We ran HISS on rhombohedral LaLuS2 (R-3m, #166) and found that its calculated band gap is 0.0 eV.

We ran HSE03+SOC on monoclinic ZrTiTe4 (P2/m, #10) and found that its calculated band gap is 0.0 eV.

We ran DD-PBE0+SOC on CsGaS2 (I4/mcm) and found that its calculated band gap is 4.4 eV.

We ran DFT (PBEsol) on TaRe (Pm-3m) (on the lattice of TaMn) and found that its calculated band gap is 0.0 eV.

We ran HSE06 hybrid DFT on tetragonal V3Zn (P4/mmm, #123) (on the lattice of V3Al) and found that its calculated band gap is 0.0 eV.

When cubic RbK2P (Fm-3m, #225) is calculated with r2SCAN+D3(BJ), the calculated band gap is 1.7 eV.

When trigonal HfSnS2Te2 (P3m1, #156) is calculated with HSE06+D3(BJ), the calculated band gap is 0.0 eV.

When rhombohedral TaIrNiAl (R3m, #160) is calculated with HSE06 hybrid DFT, the calculated band gap is 0.0 eV.